Computed values

With DFT-PBEsol, we obtain for Y$_{2}$CF$_{2}$ in P-3m1 (remark: doubtful) a static relative permittivity of 28.4.